First-principles data

When HCO_ads → CO_ads + H_ads on silicon-terminated Mo₃Si(110) is calculated with harmonic transition-state theory on r²SCAN+rVV10//rev-vdW-DF2 (remark: the same calculation in rev-vdW-DF2 missed its lab check on barriers; the saddle is mainly another motion than the bond's breaking), the decadic logarithm of the forward rate coefficient in s⁻¹ at 200 °C is 8.5, the decadic logarithm of the forward rate coefficient in s⁻¹ at 300 °C is 9.5, the decadic logarithm of the forward rate coefficient in s⁻¹ at 400 °C is 10.2 and the lg(k_rev/s⁻¹) at 300 °C, site-normalised, unit coverages is 2.8. We ran r²SCAN ΔSCF on r²SCAN+rVV10 geometries on an S atom (in CH3S; bonded to C, and to 2 Cu of the surface; one of 2 alike) of reacted Me2S2 (split into 2 × CH3S (on Cu)) on adsorbate-free Cu (111) facet (surface concentration Γ = 1.14 nm⁻²) (remark: not checked against measurements; other products may be lower) and found that its core-level S 2p3/2 binding-energy shift (relative to S bonded to C and S in gaseous Me2S2, after adding the adsorbate-free surface's work function) is -2.65 eV, its initial-state part of the S 2p3/2 shift (relative to S bonded to C and S in gaseous Me2S2, after adding the adsorbate-free surface's work function) is 0.47 eV and its final-state (screening) part of the S 2p3/2 shift (relative to S bonded to C and S in gaseous Me2S2, after adding the adsorbate-free surface's work function) is -3.12 eV.